Computed values

Task: estimate the MACE-MPA-0 (machine-learned potential) result for Al2 B3 Ga3 P8 (P222, orthorhombic).
Answer: θ_D from the mean sound velocity 467.4 K

Q: What does MACE-MPA-0 (machine-learned potential) give for As4 La8 S3 Sb1 (R3̄m, rhombohedral)?
A: The θ_D from the mean sound velocity is 277.2 K.

Task: estimate the PET-OMat-S (machine-learned potential) result for Co8 Cu2 Ni1 (C2/m, monoclinic).
Answer: θ_D from the mean sound velocity 453.6 K

Q: What does GGA-PBEsol give for Y2SbTe (P4/mmm)?
A: The θ_D from the mean sound velocity is 266.3 K.

Task: estimate the GGA-PBEsol result for ordered La₂S₀.₅Se₂.₅ (Immm, orthorhombic).
Answer: θ_D from the mean sound velocity 214.2 K

Q: What does rVV10 give for H2 Na6 Se1 Te1 (Fm3̄m, cubic)?
A: The θ_D from the mean sound velocity is 317.2 K.

Task: estimate the GGA-PBEsol result for Au3 Ba1 In2 Tl1 (Pm, monoclinic).
Answer: θ_D from the mean sound velocity 160.3 K

Q: What does GGA-PBEsol give for yttrium disilicate (P4₃2₁2, tetragonal)?
A: The θ_D from the mean sound velocity is 575.5 K.